First-principles data

Zn substituting for Ga in Ti4GaC2S (P-6m2) (1 in 4) was studied in r2SCAN+SOC, where its near-Fermi-level density of states (DOS, window half-width ≈ 0.4 eV) equals 0.356 states/eV per atom.

Na substituting for V in α-V2O5 (Pmmn) (1 in 8) was studied in GGA-PBEsol, where its mean dopant-site bond length (CN = 5) equals 2.399 Å and its volumetric strain based on volume per atom equals 26.35 %.

A N substitutional on S (NS) (next to 2 Mo and 1 Ta) in a sheet of MoTaS2Se2 (1 in 12) was studied in GGA-PBEsol (remark: doubtful: the cell isn't fully relaxed), where its substitutional energy equals 1.56 eV.

Within r2SCAN+SOC, a (110)-oriented surface of tetragonal Pt4MoW (P4/mmm, No. 123) (3.9 Å film) is found to have an electron work function of 5.03 eV.